DD-r²SCAN predicts that a gallium vacancy defect (VGa) in wurtzite gallium nitride (space group P63mc) (net spin 3 μB at charge 0 and 2 μB at charge -1) (remark: the spin is unsure; such values missed their lab check) has a relaxation energy (charge 0, from the geometry of charge -1) of 0.53 eV, a Huang Rhys factor (charge 0, from the geometry of charge -1) of 12, an effective phonon energy (charge 0, along the 0/-1 configuration coordinate) of 35 meV, a relaxation energy (charge -1, from the geometry of charge 0) of 0.55 eV, a Huang Rhys factor (charge -1, from the geometry of charge 0) of 12 and an effective phonon energy (charge -1, along the 0/-1 configuration coordinate) of 37 meV.
HISS gives a defect pair of an antimony substitutional and a gold substitutional (SbSi–AuSi) in c-silicon (net spin 1 μB at charge +1 and 2 μB at charge 0) (remark: the spin is unsure; such values missed their lab check) a relaxation energy (charge +1, from the geometry of charge 0) of 0.12 eV, a Huang Rhys factor (charge +1, from the geometry of charge 0) of 6.9, an effective phonon energy (charge +1, along the +1/0 configuration coordinate) of 18 meV, a relaxation energy (charge 0, from the geometry of charge +1) of 0.14 eV, a Huang Rhys factor (charge 0, from the geometry of charge +1) of 7.9 and an effective phonon energy (charge 0, along the +1/0 configuration coordinate) of 18 meV.
r2SCAN predicts that an iridium interstitial (Ir_i) in 4H-silicon carbide (space group P63mc) (net spin 0 μB at charge +1 and 1 μB at charge 0) (remark: such values missed their lab check) has a relaxation energy (charge +1, from the geometry of charge 0) of 0.70 eV, a Huang Rhys factor (charge +1, from the geometry of charge 0) of 25, an effective phonon energy (charge +1, along the +1/0 configuration coordinate) of 25 meV, a relaxation energy (charge 0, from the geometry of charge +1) of 0.52 eV, a Huang Rhys factor (charge 0, from the geometry of charge +1) of 17 and an effective phonon energy (charge 0, along the +1/0 configuration coordinate) of 26 meV.
DD-r²SCAN predicts that gold at the hafnium position (AuHf) in monoclinic hafnia (net spin 0 μB at charge -1 and 1 μB at charge -2) (remark: such values missed their lab check) has a relaxation energy (charge -1, from the geometry of charge -2) of 1.38 eV, a Huang Rhys factor (charge -1, from the geometry of charge -2) of 30, an effective phonon energy (charge -1, along the -1/-2 configuration coordinate) of 41 meV, a relaxation energy (charge -2, from the geometry of charge -1) of 1.44 eV, a Huang Rhys factor (charge -2, from the geometry of charge -1) of 35 and an effective phonon energy (charge -2, along the -1/-2 configuration coordinate) of 37 meV.